Simulation summary

crystal & case & functional & remark & result \\
\hline
single H substituting for one O in amorphous In–W oxide of composition In:W = 5:1 & mean over 3 sites with 4 In around the site & DFT-HSE06 & a learned potential made the glass; not checked against measurements; in r2SCAN it would probably ionise first at some sites & lowest single-hop barrier (charge +1, from H on metal to a hydroxyl) 1.17 eV \\
oxygen vacancy in 1:1:1 amorphous In-Sn-Zn oxide (In:Sn:Zn cation ratio) & mean over sites & DD-PBE0 & a learned potential made the glass; not checked against measurements & lowest single-hop barrier (charge +2, the vacancy moves) 0.60 eV \\
F_i defect in amorphous In-Zn oxide, cation ratio In:Zn = 2:1 & mean over sites & DFT-r2SCAN & a learned potential made the glass; not checked against measurements; a lower hop is often missed; one hop doesn't show how mobile it is & lowest single-hop barrier (charge -1, F moves to another place) 0.96 eV \\
H_i defect in amorphous In-Ge oxide, cation ratio In:Ge = 5:1 & mean over sites & DFT-r2SCAN & a learned potential made the glass; not checked against measurements; only 5 of 18 sites gave a value; in r2SCAN it would probably ionise first at some sites & lowest single-hop barrier (charge -1, from H on metal to a hydroxyl) 0.58 eV \\